DFT results

At the GGA-PBEsol level, a (0 0 1)-oriented surface of Mo in Pm-3n (thickness t = 5.6 Å) shows an average DOS within approximately ±0.2 eV of the Fermi level of 1.394 states/eV per atom. At the r2SCAN+rVV10 level, a (10-10)-oriented surface of Y2RhGa3 in P6_3/mmc (thickness t = 4.7 Å) shows an average DOS within approximately ±0.2 eV of the Fermi level of 0.823 states/eV per atom. According to BLYP, SrPt2In2 in C2/m has an average DOS within approximately ±0.2 eV of the Fermi level of 0.418 states/eV per atom. At the GGA-PBEsol level, the (010) surface of Co5PdNi6 in Cmmm (15.7 Å film) shows an average DOS within approximately ±0.2 eV of the Fermi level of 1.211 states/eV per atom and a maximum site-projected spin moment of 2.034 μB. At the BLYP level, SrIr2Si2 in I4/mmm shows an average DOS within approximately ±0.2 eV of the Fermi level of 0.263 states/eV per atom. At the HSE06 level, a (1 0 0)-oriented surface of Sr4Au2N in I4/mmm (thickness t = 7.6 Å) shows an average DOS within approximately ±0.2 eV of the Fermi level of 0.474 states/eV per atom. At the GGA-PBEsol level, a (1 0 0)-oriented surface of ZrPd7As2 in I4/mmm (thickness t = 6.1 Å) shows an average DOS within approximately ±0.2 eV of the Fermi level of 0.592 states/eV per atom. According to r²SCAN, a (0 0 1)-oriented surface of Y2RhAl4Ge2 in I4/mmm (thickness t = 9.8 Å) has an average DOS within approximately ±0.2 eV of the Fermi level of 0.594 states/eV per atom. According to r²SCAN, the (100) surface of Rh2PdSn in I4/mmm (4.1 Å film) has an average DOS within approximately ±0.2 eV of the Fermi level of 1.601 states/eV per atom. At the r2SCAN+SOC level, Hf3C2N in P-3m1 shows an average DOS within approximately ±0.2 eV of the Fermi level of 0.148 states/eV per atom. At the LDA level, CaIr2B2 in Fddd shows an average DOS within approximately ±0.2 eV of the Fermi level of 0.170 states/eV per atom. According to r2SCAN+rVV10, a (1 0 0)-oriented surface of TiVC in I-4m2 (thickness t = 8.2 Å) has an average DOS within approximately ±0.2 eV of the Fermi level of 0.643 states/eV per atom.